Calculated properties

With PBE0-D3(BJ)//ωB97X-D3(BJ), we obtain for gaseous MoCl4(PMe3)2⁻ (quartet, anion of: tetrachlorobis(trimethylphosphine)molybdenum) (remark: the doublet is spin-contaminated, so the true gap may differ much) an electronic energy of the doublet relative to the quartet of 0.55 eV.